Calculations on perovskite SrTiO3:Ba (3 Ba_Sr per 4 f.u.) (lowest arrangement found, (111) film at +2% biaxial strain, space group Pm, pseudocubic axes a ≤ b ≤ c) with LDA (remark: not checked against measurements; for one orientation of the dopants; the cell is polar, so this may be a frozen ferroelectric's response; omits the quantum motion that keeps real SrTiO3 non-polar; includes local shifts around the defects) yield a polarization P from ionic displacements and formal charges of 23.9 μC/cm².